According to rev-vdW-DF2//r2SCAN+rVV10, the reaction O-H* + GeCl4 → O-GeCl3* + HCl on SiO$_{2}$ (amorphous, dried, strained exposed Si, 1.4 free OH/nm²) (1.45 nm² cell) (remark: not checked against measurements; one patch of a glass that a learned potential made; the slab has a lower form) has a reaction energy to the adsorbed products, relative to the separated reactants of -0.26 eV, a ΔE$_{r}$ for non-interacting reactants going to non-interacting products of 0.00 eV and an energy of desorption of the volatile product of 0.26 eV. According to DD-RSH-CAM, K on the Zn site in ZnInGaO₄ (R3m) (remark: a lower state may be missing; the carriers may be the host's own; a charge may not be stable; a further charge may be stable; this method missed its lab check) has a most positive stable charge state of 1 e.